Simulation summary

Q: What does MACE-MPA-0 (machine-learned potential) give for ordered Sn<sub>0.5</sub>Si<sub>0.5</sub>O<sub>2</sub> (space group #4)?
A: The volume is 17.9 Å³/atom.

Task: estimate the GGA-PBEsol result for LiAlPCl (space group #186).
Answer: volume 22.5 Å³/atom